Computed values

clean (0001) surface of β-Si3N4, O atom (in C5MoO5; bonded to C, and to Si of the surface; O-C 1.35 Å, O-surface Si 1.66 Å) of reacted Mo(CO)6 (split into C5MoO5 (on N and Si) and CO (on N and Si)), at a coverage of 0.67/nm² / r²SCAN+rVV10 (remark: the surface is metastable, as it has a lower form; other products may be lower) / z coordinate relative to the highest non-hydrogen atom of the slab without adsorbate 1.0 Å
hydroxylated (0001) slab of wurtzite ZnO (bridging OH: 5.6 nm⁻²), O atom (bonded to C, and to Zn of the surface; O-C 1.30 Å, O-surface Zn 2.07 Å) of intact adsorbed Mo(CO)6, at a coverage of 0.92/nm² / r²SCAN+rVV10 (remark: the slab has an unscreened polarization field; a bond of the surface opens) / z coordinate relative to the highest non-hydrogen atom of the slab without adsorbate 0.2 Å